DFT (PBE) predicts that 4H-ZnS [P63mc] (started as P63mc) has an energy relative to the R3m (form 1) structure of 0.36 meV/atom.
r2SCAN meta-GGA predicts that cubic cadmium(II) sulfide [F$\bar{4}$3m, #216] (remark: doubtful: it includes the strain energy of another functional's geometry) has an energy relative to the R3m (form 1) structure of 1.39 meV/atom.